DFT results

Within DD-r²SCAN, the point defect Au_Hf in baddeleyite-type hafnium dioxide (spin-polarized, total moment 1 μB at charge state -2 and 0 μB at charge state -3) (remark: it has rearranged away from the named sites; the carrier changes its orbital on the way; one vibration describes it poorly; the host also self-traps holes; from an extrapolated curve; such barriers missed their lab check, and real ones can be far lower) is found to have a height of the crossing point above the initial-state minimum in the configuration coordinate diagram, hole capture at q = -3 of 0.31 eV.